DFT results

ZnSrBaF<sub>6</sub> [I4mm] by r2SCAN => ρ 5.18 g/cc, E<sub>compound</sub> − E<sub>competing</sub> phases 50 meV atom⁻¹, cohesive energy of the solid 4.81 eV/atom